{"formula": "vacuum-separated HfO₂ (001) slab containing 6 cation planes and constructed from the non-centrosymmetric orthorhombic structure (space group Pca2_1)", "case": "polar direction c, strained -1.5% along both in-plane directions, no surface passivation, sides designated by the polarization of the bulk-truncated slab", "xc": "r2SCAN+rVV10", "remark": "not checked against measurements; the film left that phase as it relaxed, and what it became depends on the search", "mean M–(μ_2-O) bond distance on the face with negative bound charge [angstrom]": 2.01, "avg. O Bader charge (bound to 2 cations, negative polar face) [e]": -1.27, "mean M–(μ_3-O) bond distance on the face with negative bound charge [angstrom]": 2.05, "avg. O Bader charge (bound to 3 cations, negative polar face) [e]": -1.28, "mean M–(μ_4-O) bond distance on the face with negative bound charge [angstrom]": 2.22, "avg. O Bader charge (bound to 4 cations, negative polar face) [e]": -1.35}
{"formula": "vacuum-separated ZrO₂ (011) slab containing 8 cation planes and constructed from the non-centrosymmetric orthorhombic structure (space group Pca2_1)", "case": "c as the polar axis, H⁺ adsorbed on the negative surface and O exchanged for N on the positive surface, 1 of each per cell of area 38 Å²", "xc": "r2SCAN+rVV10", "remark": "not checked against measurements", "average metal–oxygen bond distance for O bonded to 2 cations at the positively poled surface [angstrom]": 2.01, "average Bader charge of 2-fold coordinated O on the positive polar surface [e]": -1.28, "average metal–oxygen bond distance for O bonded to 3 cations at the positively poled surface [angstrom]": 2.14, "average Bader charge of 3-fold coordinated O on the positive polar surface [e]": -1.32}
{"formula": "vacuum-separated Hf₀.₅Zr₀.₅O₂ (101) slab containing 8 cation planes and constructed from the non-centrosymmetric orthorhombic structure (space group Pca2_1)", "case": "polar axis c, Hf and Zr in alternate planes, at -3% biaxial strain, bare, faces named by its polarization as cut", "xc": "r2SCAN+rVV10", "remark": "not checked against measurements; the film left that phase as it relaxed, and what it became depends on the search", "mean M–(μ_2-O) bond distance on the face with negative bound charge [angstrom]": 1.98, "avg. O Bader charge (bound to 2 cations, negative polar face) [e]": -1.23, "mean M–(μ_3-O) bond distance on the face with negative bound charge [angstrom]": 2.09, "avg. O Bader charge (bound to 3 cations, negative polar face) [e]": -1.30}